[DD-PBE0 on HSE06 geometries] monoclinic HfO2 (space group #14), complex of a Ca dopant on a Hf site and a Nb dopant on a Hf site, charge 0, spin 1/2, about C1 symmetry, nucleus: O with 3 Hf at 2.04 to 2.16 Å, 2.61 Å from the atom with the most spin (remark: this charge is never the stable one): isotropic hyperfine parameter a for ¹⁷O = -15.2 MHz, A_dip(¹⁷O) (A∥ = A_iso + 2A_dip) = -16.3 MHz, nuclear quadrupole coupling constant of ¹⁷O = -1.67 MHz, Voronoi atomic spin population ρ = 0.095 electrons
[r2SCAN on HSE06 geometries] theta-Al2O3 (space group C2/m), Mg on Al's site next to Mg on Al's site, charge +1, spin 3/2, on the Al site with 4 O at a mean 1.77 Å and the Al site with 6 O at a mean 1.93 Å, about C1 symmetry, nucleus: O with 2 Al at 1.82 to 1.92 Å and 1 Mg at 1.93 Å, 3.1 Å from the atom with the most spin (remark: in a test radical the isotropic part was over 25% off the all-electron value): isotropic hyperfine parameter a for ¹⁷O = -26.3 MHz, A_dip(¹⁷O) (A∥ = A_iso + 2A_dip) = -29.9 MHz